{"compound": "cubic Ga7AlAs8", "space_group": "F-43m, no. 216", "system": "platinum atom occupying an aluminum lattice site (Pt_Al), atomically ordered alloy", "method": "DD-RSH-CAM", "ZPL position for electron capture by a center of charge 0 [eV]": 0.94, "Franck–Condon shift for electron capture at charge 0 [eV]": 0.11, "avg. phonon energy (e⁻ capture at q = 0) [meV]": 25, "S (Huang–Rhys, lower bound) for e⁻ capture at q = 0": 4.4, "configuration-coordinate crossing-point barrier for electron capture by the 0 charge state [eV]": 1.54, "photoluminescence peak energy for radiative recombination of a conduction-band electron with the defect in charge state 0 [eV]": 0.83}
{"compound": "tetragonal niobium trialuminide (NbAl3)", "space_group": "I4/mmm, no. 139", "system": "migration of the nitrogen interstitial, 1 bar N2 atmosphere, fastest transport direction, lying in the (001) plane, ideal dilute solution assumed, compound formation excluded", "method": "RPBE + harmonic transition-state theory on rescaled r2SCAN geometries and vibrations", "remark": "not checked against measurements", "base-10 logarithm of the permeability in atoms per meter per second at 100 °C": -12.7, "base-10 logarithm of the permeability in atoms per meter per second at 400 °C": 1.2, "base-10 logarithm of the permeability in atoms per meter per second at 800 °C": 7.7}
{"compound": "a-GaZnO (Ga:Zn = 1:5)", "system": "Zn atom (bonded to 4 O; 3.87 Å from the defect) at interstitial H (charge -1; as a hydroxyl; nearest metals Zn at 2.3 Å, Zn at 2.3 Å, Zn at 2.4 Å, Zn at 2.4 Å and Zn at 2.5 Å)", "method": "LAK on r2SCAN geometries", "remark": "such values missed their lab check; a learned potential made the glass; it may ionize in a larger cell; metals trap two of the electrons, and in HSE06 such forms are almost never as stable as charge +1; includes a lasting rearrangement of the glass", "zinc-67 quadrupolar coupling C_Q [MHz]": 31.0}
{"compound": "decomposition of surface-bound SiHF2 to surface-bound SiHF and fluorine adatom on Pt(111)", "method": "RPBE//rev-vdW-DF2", "activation energy from the adsorbed reactant [eV]": 1.82}
{"compound": "bare Cu(111)", "system": "one impact of a neutral 50 eV Ar atom, incident along the normal, on a line that passes 1.39 Å from Cu at the top and 1.43 Å from Cu at the top, slab at 0 K", "method": "r2SCAN+rVV10 on r2SCAN geometries", "remark": "not checked against measurements; a longer run might end differently; one trajectory, not a mean", "energy of the relaxed post-impact slab and all outgoing species at rest, relative to the initial slab plus the isolated projectile [eV]": 2.17}
{"compound": "Si2Cl6* → SiCl2SiCl3* + Cl*, Co/Si-terminated CoSi(100), 2.6 Me-amd nm⁻² precoverage", "system": "1.56 nm² cell, Me-amd: N,N'-dimethylacetamidinate", "method": "optB88-vdW//rev-vdW-DF2", "remark": "the same calculation in rev-vdW-DF2 missed its lab check on clean surfaces' barriers; the saddle has no imaginary mode on a rigid slab; the clean surface's cell may differ in width", "coverage-induced shift of the transition-state energy from its clean-surface value, both relative to the gas phase [eV]": 0.25}
{"compound": "amorphous Ga-Zn oxide (Ga:Zn = 2:1)", "system": "O atom (bonded to 2 Ga and 1 Zn; 3.47 Å from the defect) at interstitial H (charge -1; as a hydroxyl; nearest metals Ga at 2.5 Å, Zn at 2.5 Å, Ga at 2.5 Å, Ga at 2.7 Å and Ga at 2.8 Å)", "method": "LAK on r2SCAN geometries", "remark": "such values missed their lab check; a learned potential made the glass; metals trap two of the electrons", "¹⁷O NMR quadrupolar coupling parameter C_Q [MHz]": 4.23}
{"compound": "amorphous 5:1:3 indium-gallium-zinc oxide", "system": "Zn atom (bonded to 5 O; 3.87 Å from the defect) at an O vacancy holding one H (charge +1; as H on metal; the missing O was bonded to 2 In and 2 Zn; nearest metals Zn at 1.8 Å, In at 2.2 Å, In at 2.2 Å, Zn at 2.9 Å and Zn at 3.5 Å)", "method": "LAK on r2SCAN geometries", "remark": "such values missed their lab check; a learned potential made the glass", "zinc-67 quadrupolar coupling C_Q [MHz]": 17.9}
{"compound": "cubic yttrium sesquioxide", "space_group": "Ia-3, no. 206", "system": "titanium atom occupying an yttrium lattice site (Ti_Y), Y site type: 6 × O at mean 2.28 Å, spin polarization 1 μB at q = +2 and 0 μB at q = +1, metastable minimum used for q = +1", "method": "HISS", "remark": "the host also self-traps holes; such barriers missed their lab check, and real ones can be far lower", "classical activation energy for hole capture at charge +1, from the CC diagram [eV]": 0.10}
{"compound": "glassy In2O3", "system": "O atom (of a hydroxyl; neighbours In at 2.22 Å (which has 6 O), In at 2.25 Å (6 O), In at 2.27 Å (6 O); H at 0.985 Å; 0.98 Å from the defect) at interstitial H (charge +1; as a hydroxyl; nearest metals In at 2.4 Å, In at 2.7 Å, In at 2.8 Å, In at 2.9 Å and In at 3.7 Å), 1 eV broadening applied, energy calibrant: measured ZnO peak", "method": "r2SCAN with a full core hole", "remark": "such values missed their lab check; a learned potential made the glass", "X-ray absorption onset E_onset at the O K edge (0.25 Mb criterion) [eV]": 533.26, "center of gravity of the O K-edge absorption from 528 to 548 eV [eV]": 539.29, "O K-edge XANES peak energy (peak 1 of 2) [eV]": 535.7, "O K-edge photoabsorption peak location (no. 2 of 2) [eV]": 539.7}
{"compound": "cubic wolfram (W)", "space_group": "Im-3m, no. 229", "system": "antimony diffusion via vacancies, occupying the W lattice site, associated with a missing W atom", "method": "r2SCAN", "remark": "not checked against measurements", "barrier to long-range 3D migration [eV]": 2.55, "highest saddle-point energy for solute jumps, relative to the most stable solute–vacancy pair [eV]": 0.55, "solute–vacancy binding energy (positive = attractive) [eV]": 1.07}
{"compound": "AlH2I adsorbed on Al/Cu-terminated η2-CuAl (001) (b < c < a axis convention)", "method": "detailed balance with unit sticking on optB88-vdW//rev-vdW-DF2", "remark": "the same calculation in rev-vdW-DF2 missed its lab check on binding energies", "desorption rate constant at 200 °C, log10(k/s⁻¹)": -5.6, "desorption rate constant at 300 °C, log10(k/s⁻¹)": -1.6, "desorption rate constant at 400 °C, log10(k/s⁻¹)": 1.1}
{"compound": "rock-salt magnesium monoxide", "system": "migration of the chromium interstitial, path: the lowest for long-range travel, charge +1", "method": "r2SCAN", "remark": "not checked against measurements", "migration energy [eV]": 0.44, "migration volume ΔVm = ∂Em/∂P [Å³]": 0.4}
{"compound": "beta-trisilicon tetranitride", "system": "phosphorus–oxygen complex (P_Si–O_i), total magnetization (μB): 0 for q = +1, 1 for q = 0, metastable minimum for q = +1", "method": "HISS", "remark": "it has rearranged away from the named sites; a lower electronic state was found; the pair isn't bound at some charges; such values missed their lab check", "Franck–Condon energy EFC in final charge state +1, from the ground-state geometry of initial charge state 0 [eV]": 2.01, "Franck–Condon energy EFC in final charge state 0, from the ground-state geometry of initial charge state +1 [eV]": 4.48}
{"compound": "V_Si near the interface of SiO2 on a strain-relaxed Si0.25Ge0.75(001) substrate", "system": "2.4 Å from interface 1 on the Si0.25Ge0.75 side, at a site with 2 Ge and 2 Si nearest neighbours", "method": "HSE06", "remark": "one site in one model; one charge is only metastable; the defect moves or rebonds away from this site; its rebonding leaves an atom further out short of a bond; not converged with the cell's size; this method missed its lab check", "configuration-coordinate difference ΔQ between the -3 and -4 charge states [amu^½ Å]": 2.7}
{"compound": "alpha-aluminum(III) oxide", "system": "rhenium atom occupying an aluminum lattice site (Re_Al), spin magnetic moments of 1 and 0 μB in charge states -3 and -4, respectively", "method": "HSE06", "remark": "one charge is never the lowest (negative U); an unsure charge correction", "transition level ε(−3/−4) measured from the VBM [eV]": 6.87, "transition level ε(−3/−4) measured down from the CBM [eV]": 1.24}
{"compound": "H-covered AlN(0001)", "system": "reaction B(C2H5)3(g) + H* → B(C2H5)2* + C2H6(g) (exchange with a surface group; the molecule's C atom bonds to the surface group's H atom, and the rest of the molecule stays on the surface) at a surface Al atom, H on three top atoms in four, 1.00 nm² cell", "method": "HSE06-D3(BJ)//r2SCAN+rVV10", "remark": "its k-points omit Γ, so the gap may be too wide", "calculated thin-slab band gap with surface states for the starting surface [eV]": 4.84, "energy of the slab's highest occupied state with respect to vacuum prior to reaction [eV]": -8.65, "lowest unoccupied eigenvalue of the slab prior to the step (E_vac = 0) [eV]": -3.81, "calculated transition-state bandgap of the thin slab with surface states included [eV]": 3.48, "calculated thin-slab Eg including surface states after reaction and desorption of any gaseous byproduct [eV]": 3.76, "E_HOMO − E_vac of the slab after the reaction step with any gaseous product removed [eV]": -6.60}
{"compound": "polar orthorhombic (Pca21) Hf0.5Zr0.5O2 with Ba on 3.12% of the cation sites and compensating vacancies on 1.56% of the O sites", "system": "(111) film, biaxial strain ε = 0%, one Zr16Hf15BaO63 quasirandom cell, lowest-lying unconstrained +P to −P path found, 32 f.u.", "method": "r2SCAN+rVV10", "V‡ per cation site [Å³]": 34.17, "calculated band-gap energy (at the transition state) [eV]": 4.31}
{"compound": "rhombohedral lanthanum aluminium oxide", "space_group": "R-3c, no. 167", "system": "nitrogen atom occupying an oxygen lattice site (N_O), total magnetization (μB): 0 for q = +3, 1 for q = +2, metastable minimum for q = +3", "method": "HSE06", "remark": "a lower electronic state was found; one charge is never the lowest (negative U); one vibration describes it poorly; from an extrapolated curve; such values missed their lab check", "mean number of phonons emitted (Huang–Rhys factor) on relaxing in charge state +2 from the charge +3 geometry": 160}
{"compound": "reaction AlH(hfac)* → AlH* + hfac* on Al/Cu-terminated θ-CuAl2(101)", "system": "hfac: hexafluoroacetylacetonate", "method": "harmonic transition-state theory on RPBE//rev-vdW-DF2", "remark": "the saddle has no imaginary mode on a rigid slab", "base-10 logarithm of the forward reaction rate constant in s⁻¹ at 200 °C": -0.2, "base-10 logarithm of the forward reaction rate constant in s⁻¹ at 300 °C": 2.2, "base-10 logarithm of the forward reaction rate constant in s⁻¹ at 400 °C": 3.9}
{"compound": "gallium vacancy near the interface of SiO2 with the (1-100) surface of GaN", "system": "3.4 Å into the GaN from interface 2, at a site bonded to 4 N, Fermi level at the VBM of GaN, against α-Ga", "method": "r2SCAN", "remark": "one site in one model; the defect moves or rebonds away from this site; not checked against measurements", "E^f (q = +3) [eV]": 6.77, "E^f (q = +2) [eV]": 7.18}
{"compound": "SiO2(101) (α-cristobalite, 4.9 single silanols/nm²)", "system": "band of the Si-O stretch of OH bonded to Si (mixed with the bend of OH bonded to Si; motion of the slab's own bonds; 5 modes per cell) at the reacting site before the step O-SiMe3* + AlMe3 → O-AlMe2* + SiMe4 (earlier: SiMe3(NMe2) binds at O-H and loses NMe2 as HNMe2), lateral cell size 1.6 nm²", "method": "PBEsol", "remark": "not checked against measurements", "out-of-plane IR intensity per cell [km/mol]": 340}
{"compound": "tetragonal ditungsten nitride (W2N)", "space_group": "I41/amd, no. 141", "system": "freestanding 0.75-nm-thick (101)-oriented thin film, 12-atomic-layer slab, W-terminated on both sides, each cut 0.94 Å above the next N/W layer, transport along [010] at 300 K", "method": "PBEsol on rescaled r2SCAN geometries", "remark": "not checked against measurements; functionals differ widely on its moments", "width-normalized ballistic conductance at ΔEF = -0.2 eV [G₀/nm]": 4.90, "width-normalized ballistic conductance at ΔEF = -0.1 eV [G₀/nm]": 4.90, "width-normalized ballistic conductance at ΔEF = +0.1 eV [G₀/nm]": 5.91, "width-normalized ballistic conductance at ΔEF = +0.2 eV [G₀/nm]": 3.71}
{"compound": "the gas-phase ligand exchange Cu(dmap)2 + BCl3 → Cu(dmap)Cl + BCl2OCH(CH2N(CH3)2)(CH3)", "system": "dmap: 1-dimethylamino-2-propoxide", "method": "ωB97X-D3(BJ)", "entropy of activation at 298 K and 1 bar (doublet pathway, from separated reactants) [J/(mol K)]": -185.4, "vibrational zero-point component of Δ‡H on the doublet PES referenced to the separated reactants [kJ/mol]": 8.6}